PBEsol predicts that the (100) surface of YInO3 [Pnma] (5.8 Å film) has an electron affinity of 3.80 eV.

HSE06 gives the ZrNiGe half-Heusler(110) surface (8.2 Å slab) an electron affinity of 3.50 eV.

TASK predicts that a two-dimensional (2D) nanosheet of Bi2In3SbTe9 (remark: doubtful) has an electron affinity of 4.71 eV.

HSE12s gives a (010) slab of lanthanum zinc titanate (La2ZnTiO6) [P2_1/c] (11.2 Å slab) an electron affinity of 1.94 eV.

HSE06+D3(BJ) predicts that a sheet of Bi2Sb4SeTe8 [C2/m] (1 layer) has an electron affinity of 4.24 eV.

MS0 gives a two-dimensional (2D) nanosheet of WMo2Se3Te3 [Cm] (thickness 1 layer) (remark: doubtful) an electron affinity of 3.54 eV.

r2SCAN gives a (001) slab of iron(II) niobate (FeNb2O6) [C2/m] (11.9 Å slab) an electron affinity of 2.84 eV.

r2SCAN gives a (101) slab of silver aluminium selenide (AgAlSe2) [P4_2/m] (17.2 Å slab) an electron affinity of 3.29 eV.

r2SCAN predicts that Sn_Sc in a sheet of scandium thiophosphate (ScPS4) (substitution level 1/6) has an electron affinity of 5.58 eV.

HSEsol predicts that a (10-11)-oriented slab of Na2Li2PbSb2 (thickness: approx. 8 Å, indexing: ordered cell, substitution: Cu for outermost Li) has an electron affinity of 3.49 eV.

rVV10 predicts that a two-dimensional (2D) nanosheet of PbSnS2 [P2_1/c] (layer count 2) has an electron affinity of 3.31 eV.

HSE06 gives a (100) slab of americium oxychloride (AmOCl) [P4/nmm] (5.9 Å slab) (remark: doubtful) an electron affinity of 3.07 eV.

LDA gives the KVCl6(110) surface [F-43m] (10.2 Å slab) an electron affinity of 6.43 eV.

HSE06+D3(BJ) predicts that a sheet of HfSnSSe3 [Pm] (3 layers) has an electron affinity of 6.07 eV.

BEEF-vdW predicts that the AgBS2(001) surface [C2/c] (11.6 Å slab) has an electron affinity of 4.20 eV.

r²SCAN+rVV10 predicts that the (0001) surface of MgNiO3 [R-3] (4.5 Å film) has an electron affinity of 2.82 eV.

r²SCAN+D4 predicts that the Rb3OI(11-20) surface [P6_3/mmc] (11.6 Å slab) has an electron affinity of 0.80 eV.

MS-PBEl gives the Pb4SnSSe4(110) surface [C2/m] (8.1 Å slab) an electron affinity of 3.45 eV.

HSE06 predicts that the CuNiO2(100) surface [C2/m] (12.1 Å slab) (remark: doubtful: this k-mesh is coarse for a metal) has an electron affinity of 3.22 eV.

r2SCAN gives the KUF6(11-20) surface [R-3] (3.8 Å slab) an electron affinity of 4.64 eV.

HSE06+D3(BJ) gives a two-dimensional (2D) nanosheet of HfSnPtSe6 [R3] (layer count 3) an electron affinity of 4.70 eV.

PBEsol predicts that the NaPdO6I(11-20) surface [P312] (10.3 Å slab) has an electron affinity of 6.27 eV.

HSE12s predicts that the Ru2ZnO6(101) surface [P4_2/mnm] (8.1 Å slab) (remark: doubtful) has an electron affinity of 6.59 eV.

r²SCAN+rVV10 predicts that a two-dimensional (2D) nanosheet of 2H-tungsten ditelluride (layer count 2) has an electron affinity of 3.73 eV.

HSE06 gives the (010) surface of Sr2ZnNAs [P21/m] (6.0 Å film) an electron affinity of 2.55 eV.

GAM predicts that the InGaNSb(100) surface [Pmn2_1] (11.5 Å slab) has an electron affinity of 4.22 eV.

HSEsol predicts that the Mg2PbF6(11-20) surface [P-31m] (10.6 Å slab) has an electron affinity of 2.07 eV.

HSE06 predicts that the Cs2TeI4(101) surface [I4/mmm] (12.9 Å slab) has an electron affinity of 2.98 eV.

r2SCAN gives the (010) surface of Ga3Al2PAs4 [Cm] (8.0 Å film) an electron affinity of 4.03 eV.

r2SCAN predicts that the In3P2As(100) surface [Pmn2_1] (8.4 Å slab) has an electron affinity of 3.89 eV.

PBEsol gives the LaAl3O6(001) surface [C2/c] (10.9 Å slab) an electron affinity of 2.49 eV.

r2SCAN gives the CaMgSi2P4(100) surface [I-4] (12.6 Å slab) an electron affinity of 4.38 eV.